Computed values

- tetragonal (P42/nmc) ZrO2, clamped to the polar phase's (001) plane at -2% biaxial strain, in its own lowest orientation: r2SCAN+rVV10 cell volume normalised by the number of cation sites 32.80 Å³, in-plane film stress, averaged over the two in-plane directions (tensile > 0) -7.9 GPa
- isolated Al atom on a suspended pristine 1T-HfSe₂ monolayer, as adsorbed, periodic sheet model with 48 atoms: HSE06+rVV10 on r2SCAN+rVV10 geometries (remark: the spin state depends on the k-mesh) highest occupied level relative to vacuum on the atom side -4.91 eV, LUMO energy referenced to vacuum at the atom-bearing face -4.67 eV
- MoCl₅ on an a-Al₂O₃ surface with an OH density of 7.2 nm⁻², adsorbed as the whole molecule, 0.90 per square nanometre: r2SCAN+rVV10 (remark: one small patch, and a learned potential made the glass; the surface is metastable, as it has a lower form) net QTAIM charge of the adsorbate -0.19 e, change in vacuum level on adsorption 0.75 eV, modulus of the adsorbate's Hirshfeld-projected spin magnetic moment 1.01 Bohr magnetons
- one W atom on free-standing pristine monolayer InSe, where it lands, in a periodic sheet of 64 atoms: HSE06+rVV10 on r2SCAN+rVV10 geometries highest occupied level relative to vacuum on the atom side -4.84 eV, LUMO energy referenced to vacuum at the atom-bearing face -4.09 eV
- monoclinic indium gallium zinc oxide (InGaZnO₄) in P2/m, monoclinic, zinc on the indium site, Ga and Zn ordered in rows, charge 0, spin 1/2, on the In site with 6 O at a mean 2.19 Å, about C2h symmetry, nucleus: O with 2 Ga at 1.90 Å and 1 Zn at 2.00 Å, 3.01 Å from the atom with the most spin, mean of 4 alike: r2SCAN on HSE06 geometries ¹⁷O quadrupolar coupling constant C_Q 4.99 MHz, Voronoi spin population of the atom 0.021 electrons
- wurtzite Al0.75Sc0.25N with Zr on 6.25% of the cation sites and compensating vacancies on 2.08% of the cation sites, (0001) film at +3% biaxial strain, one quasi-random Al32Sc12Zr3N48 cell, single domain: GGA-PBEsol (remark: not checked against measurements; functionals disagree widely) piezoelectric stress constant e33 3.74 C/m2
- GaN, layered hexagonal, buckling suppressed by constraint, Sc dopant on 25% of cation sites, on a wurtzite-phase (0001) template at 0% epitaxial strain, single quasirandom Ga₃₆Sc₁₂N₄₈ supercell: r2SCAN meta-GGA (remark: not checked against measurements) ΔE vs. wurtzite film 385.7 meV per formula unit
- bare monoclinic HfO2(-111), ordered monolayer of the sulfonic acid C6H6O3S (R-SO3H → RSO3* + H*, R = phenyl, H* on a surface anion): optB88-vdW on rev-vdW-DF2 geometries (remark: not checked against measurements; a small difference, which magnifies errors) reaction energy ΔE_r per molecule inserted into the monolayer (from 2.29 to 4.58 molecules/nm², negative if downhill) -1.9 eV
- CsCl-type ruthenium monoaluminide, molybdenum substituting for aluminum: RPBE (remark: not checked against measurements) relaxation volume ΔV_rel 2.8 Å³, biaxial strain coefficient of the formation energy, (001) plane, tensile strain positive -36 meV/%, formation energy change per unit tensile strain under [100] uniaxial stress -12 meV/%
- the gas-phase dissociative ionization e⁻ + PdCp(allyl) → Pd(allyl)⁺ + Cp + 2 e⁻: B2GP-PLYP-D3(BJ)//ωB97X-D3(BJ) (remark: not checked against measurements) minimum energy thermochemically required for the reaction at 0 K 9.69 eV
- amorphous In-Zn mixed oxide with a molar In-to-Zn ratio of 1:1, Zn atom (bonded to 4 O at 1.94 to 2.09 Å) (the higher in coupling of 2 such), defect-free quenched configuration #1: r2SCAN with semicore states (remark: such values missed their lab check; a learned potential made the glass) C_Q (e²qQ/h) of ⁶⁷Zn 28.8 MHz
- ZB indium monophosphide, gold substituting for indium, charge q = 0, 2S = 2: r2SCAN meta-GGA Au displacement from the ideal lattice site 0.10 Å
- clean strained Si(001)-(2×1), ε_∥ = +1.5%, reaction BH3(g) → BH2* + H* (dissociative adsorption) at the two atoms of one dimer (bare Si and bare Si), slab model with a 2.44 nm² lateral cell: r2SCAN+rVV10 ZPE contribution to the surface reaction barrier E_a, referenced to the adsorbed reactant -0.05 eV, ZPE(TS) − ZPE(separated reactants) 0.06 eV, zero-point vibrational energy (ZPVE) correction to the adsorption energy of the reactant before it reacts 0.11 eV, zero-point correction to ΔE_rxn, from the separated reactants to the product 0.07 eV
- hexagonal La2O3 in P-3m1, interstitial H next to interstitial O, in its lowest form at each charge: HSE06 hybrid DFT (remark: the same atoms are lower as another defect; the pair may not be bound; the supercell may bias an open shell's anisotropy; not checked against measurements) biaxial strain coefficient of the formation energy ((001) plane, tensile strain positive) in charge state +2, Fermi energy at the valence-band maximum -156 meV/%, lowest slope of formation energy vs. tensile strain among defect orientations, uniaxial stress along [100], charge +2, Fermi level at the valence band maximum -44 meV/%, max ∂E_form/∂ε for [100] uniaxial stress, tension positive, maximum taken over orientations, charge state q = +2, ε_F = VBM -8 meV/%
- gas-phase oxidative-addition pathway from Pt(PF₃)₃ + HCl to PtHCl(PF₃)₃: ωB97X-D3(BJ) (remark: the path may end in a higher isomer of the product) r_Cl–H (broken bond, product geometry) 3.97 Å, Mayer bond order of the broken Cl-H bond in the product 0.12, product Pt-Cl bond length (bond formed by the reaction) 2.40 Å, Pt-Cl Mayer BO (bond formed, product) 0.59, product Pt-H bond length (bond formed by the reaction) 1.56 Å, Pt-H Mayer BO (bond formed, product) 0.80
- surface reaction O₂(ad) → 2 O(ad) on Ir(111) with coadsorbed CH₂CHCH₂ (1.9 nm⁻²), slab area 1.03 × 10⁻¹⁴ cm² per cell: harmonic transition-state theory on rev-vdW-DF2 (remark: this method missed its lab check on clean surfaces' barriers) 200 °C forward rate constant, log10(k/s⁻¹) 12.2, 300 °C forward rate constant, log10(k/s⁻¹) 12.4, 400 °C forward rate constant, log10(k/s⁻¹) 12.5, log10 of the backward rate constant in site⁻¹ s⁻¹ at 300 °C and unit coverages -6.5
- the gas-phase reaction Cd(NMe2) → Cd + NMe2: a collision-limit estimate on r2SCAN-D4//PBE0-D3(BJ) (remark: not checked against measurements) maximum possible log10 k∞ at 200 °C, k∞ in s⁻¹ 12.7, maximum possible log10 k∞ at 300 °C, k∞ in s⁻¹ 13.1
- amorphous multicomponent oxide with In, Ga and Zn cations in a mole ratio of 4:1:1, O atom (bonded to 1 In, 2 Ga and 1 Zn at 1.90 to 2.33 Å), defect-free quenched configuration #2: r2SCAN with semicore states (remark: such values missed their lab check; a learned potential made the glass) ¹⁷O quadrupolar coupling constant C_Q 3.62 MHz
- one Sb atom on a perfect, vacancy-free 1H-MoSe₂ ML sheet (freestanding): rev-vdW-DF2 on r2SCAN+rVV10 geometries (remark: not checked against measurements; assumes that the spin changes freely) energy barrier for passing through the monolayer from the landing site 4.32 eV
- CNH₂(ads) on Si-terminated MoSi₂(112), tetragonal phase: rev-vdW-DF2 net atoms-in-molecules (AIM) charge of the adsorbate -1.37 e, ΔWF on adsorption, 1.24 nm² per adsorbate -0.40 eV, highest adsorbate normal-mode frequency (harmonic approximation) 3509 1/cm
- AlSb in F-43m, interstitial As: r2SCAN+rVV10 with HSE06 band edges (remark: a lower state may be missing; spin-orbit coupling matters here, and is left out; a charge may not be stable) (+1/0) level relative to the valence band maximum 0.66 eV, (+1/0) level's depth below the conduction band minimum 1.09 eV, (0/-1) level relative to the valence band maximum 0.78 eV, (0/-1) level's depth below the conduction band minimum 0.98 eV
- gas-phase dissociation In(O)Me → InMe + O: PBE0-D3(BJ)//ωB97X-D3(BJ) (remark: not checked against measurements) bond cleavage energy at 0 K 3.29 eV
- hydrogen-free a-SiOC containing 9 at.% carbon (Si₄₂C₁₀O₆₄ cell), one Ar atom, at one cell's limiting aperture, a ring window of 6 Si, 1 C and 5 O atoms, centered 1.79 Å from the closest atom of the undeformed glass, nearest contact Ar–O 2.44 Å: r2SCAN+rVV10 (remark: not checked against measurements; the glass is a bond-switching model) E_a for permeation (highest transition state on the easiest route through the glass vs. the free gas) 3.07 eV, overall diffusion barrier along the optimal minimum-energy path (MEP) through the glass, referenced to the lowest-energy site 3.36 eV, change in the permeation barrier due to zero-point motion 0.04 eV
- wurtzite AlN with Ca on 8.33% of the cation sites and Hf on 8.33% of the cation sites, stress-free, one quasi-random Al40Ca4Hf4N48 cell, uniform polarization reversal through the layered hexagonal structure: DFT-LDA (remark: the same calculation in r2SCAN+rVV10 missed its lab check; real films switch at far lower fields) E_c,int from the path's maximum slope, forward direction 20.0 MV/cm, backward intrinsic coercive field (maximum-slope estimate from the switching path) 18.0 MV/cm